First-principles data

| formula | symmetry | system | theory | remark | electron affinity [eV] |
|---|---|---|---|---|---|
| KAs | P212121 | (001) surface, 11.5 Å film | PBEsol | - | 1.14 |
| ordered Cd₀.₆Hg₀.₄S₀.₄Te₀.₆ | Cm | (010) surface plane, t_film = 8.8 Å | HSE06 | - | 3.98 |
| Pb3 Se1 Te2 | Pmmn | (100) surface plane, t_film = 4.5 Å | PBEsol | - | 3.59 |
| CdI2-type CaI2 | P-3m1 | sheet, 1 layer | HSE12 | - | 2.23 |
| Ba1 Se2 Te1 | C2/c | (001) surface plane, t_film = 3.6 Å | HSE06 | - | 3.09 |
| CuSO4 | P21/m | sheet, 3 layers | HSE06+D3(BJ) | not the ground state | 5.65 |
| Mg2 O3 Zn1 | Ama2 | (010) surface plane, t_film = 11.9 Å | r²SCAN | - | 3.22 |
| ordered Hf₀.₆Ti₀.₄S₂ | - | 2D sheet | r²SCAN | - | 5.67 |
| cesium peroxide | Cmce | (110) surface plane, t_film = 10.6 Å | PBEsol | - | 0.82 |
| zinc bromide | I4̄2d | (110) surface plane, t_film = 6.1 Å | HSE06 | - | 3.34 |
| Hf2CuIn | I4/mmm | (100) surface, 4.4 Å film | r²SCAN | - | 4.04 |
| ordered In₀.₅GaAl₀.₅O₃ | C2/c | (001) surface plane, t_film = 5.2 Å | HISS | - | 4.41 |